Compound & Symmetry & System & measured & Method & Result \\
\hline
hexagonal FeSe & P63/mmc & - & density 6.7 g/cm³ (hexagonal, 298 K); FeSe (P4/nmm): cohesive energy 707 kJ/mol, or 3.66 eV per atom (heats of formation) & r²SCAN+rVV10 & mass density 6.38 g cm⁻³; cohesive energy of the solid 4.07 eV/atom; density of states at the Fermi level 0.476 per eV per atom \\
K₂Na₄PI₃ & No. 164 & - & - & r²SCAN & mass density 2.65 g cm⁻³; formation energy ΔEcp relative to the most competing phases 22 meV atom⁻¹; cohesive energy of the solid 2.46 eV/atom \\
Ru₄Si₃ & No. 62 & - & - & r²SCAN & mass density 9.13 g cm⁻³; formation energy ΔEcp relative to the most competing phases 11 meV atom⁻¹; cohesive energy of the solid 6.15 eV/atom; density of states at the Fermi level 0.39 per eV per atom \\
Sr₃YAs₃ & No. 161 & no spin & - & r²SCAN & mass density 4.80 g cm⁻³; cohesive energy of the solid 4.07 eV/atom \\
WGa₉ & No. 55 & - & - & r²SCAN & mass density 7.49 g cm⁻³; formation energy ΔEcp relative to the most competing phases 45 meV atom⁻¹; cohesive energy of the solid 3.35 eV/atom; density of states at the Fermi level 0.20 per eV per atom \\
LaCd₂ & No. 191 & - & - & r²SCAN & mass density 7.53 g cm⁻³; formation energy ΔEcp relative to the most competing phases -41 meV atom⁻¹; cohesive energy of the solid 2.44 eV/atom; density of states at the Fermi level 0.69 per eV per atom \\
ScC₃Bi₄ & No. 156 & - & - & r²SCAN+rVV10 & mass density 7.87 g cm⁻³; formation energy ΔEcp relative to the most competing phases 150 meV atom⁻¹; cohesive energy of the solid 4.76 eV/atom; density of states at the Fermi level 0.36 per eV per atom \\
Y₅SiP₃ & No. 160 & - & - & HSE06 & mass density 4.16 g cm⁻³; formation energy ΔEcp relative to the most competing phases 122 meV atom⁻¹ \\
TiMnGe₂ & No. 55 & - & - & r²SCAN & mass density 6.95 g cm⁻³; formation energy ΔEcp relative to the most competing phases 36 meV atom⁻¹; cohesive energy of the solid 4.32 eV/atom; density of states at the Fermi level 0.44 per eV per atom \\
Sc₆MnNi & No. 26 & - & - & r²SCAN & mass density 3.74 g cm⁻³; formation energy ΔEcp relative to the most competing phases 34 meV atom⁻¹; cohesive energy of the solid 4.13 eV/atom; density of states at the Fermi level 0.94 per eV per atom \\
CoIr₂S₅ & No. 31 & - & - & r²SCAN+rVV10 & mass density 7.62 g cm⁻³; formation energy ΔEcp relative to the most competing phases 57 meV atom⁻¹; cohesive energy of the solid 4.93 eV/atom; density of states at the Fermi level 0.18 per eV per atom \\
Co₂Fe₄O₉ & No. 165 & - & - & r²SCAN & mass density 5.66 g cm⁻³; formation energy ΔEcp relative to the most competing phases 51 meV atom⁻¹; cohesive energy of the solid 5.09 eV/atom \\
AuIrO₄ & No. 166 & - & - & r²SCAN & mass density 9.63 g cm⁻³; formation energy ΔEcp relative to the most competing phases 55 meV atom⁻¹; cohesive energy of the solid 4.13 eV/atom; density of states at the Fermi level 0.32 per eV per atom \\
Cu₃NiO₆ & No. 12 & - & - & r²SCAN+U & mass density 5.68 g cm⁻³ \\
Hf₂Ta₄VW₆ & No. 8 & - & - & r²SCAN & mass density 16.17 g cm⁻³; formation energy ΔEcp relative to the most competing phases 62 meV atom⁻¹; cohesive energy of the solid 7.53 eV/atom; density of states at the Fermi level 0.54 per eV per atom \\
Zr3Be4B4 & I4/mmm & - & - & r²SCAN & mass density 5.04 g cm⁻³; formation energy ΔEcp relative to the most competing phases 182 meV atom⁻¹; cohesive energy of the solid 5.71 eV/atom; density of states at the Fermi level 0.39 per eV per atom \\